## (10-12) ruthenium grain boundary containing an interstitial carbon impurity in cavity 1
LDA (CP2K, on a learned potential's structure, grid ry: 600, mesh ang: 28, transmission mesh ang: 130) results
specific resistance: 0.668 fΩ m²

## Σ17(410) copper grain boundary with carbon replacing the host atom at the compact site
r²SCAN (CP2K, on a learned potential's structure) results
specific resistance: 0.504 fΩ m²